First-principles data

AgTcO4 in I41/amd was studied in HSE06, where its calculated bandgap energy equals 3.31 eV.
Within r²SCAN+rVV10, Fr2KScBr6 in Fm-3m is found to have a volume per atom of 37.1 Å³ per atom.
Within r²SCAN, MgMn2Ir4Zn in P4/mmm is found to have a bulk modulus K of 210 GPa.
Within PBE, V3O5F in Pmn21 is found to have a theoretical density of 4.50 g/cc, a decomposition energy (negative if stable) of -5 meV/atom, a cohesive energy E_c of 6.11 eV per atom and a Fermi-level density of states of 0.37 per eV per atom.
In the lab, TlSe (I4/mcm) shows a density of 8.15 g/cm³ (tetragonal). tetragonal TlSe was studied in PBE, where its theoretical density equals 7.73 g/cc, its decomposition energy (negative if stable) equals 17 meV/atom and its cohesive energy E_c equals 2.59 eV per atom.
Within r²SCAN+U, Rb2FeO3 in C2/c is found to have a calculated lowest direct bandgap of 1.04 eV.
LiCa2H4 in I4/mmm was studied in r²SCAN, where its site magnetic moment (max.) equals 0.11 μ_B, its spontaneous magnetization equals 0.14 T, its absolute spin polarisation at the Fermi level equals 91 % and its magnetic energy difference ΔE = E_other − E_FM (lowest-energy other order) equals 70 meV per magnetic atom.
MnBrCl in Pna21 was studied in r²SCAN+U, where its calculated lowest direct bandgap equals 4.06 eV.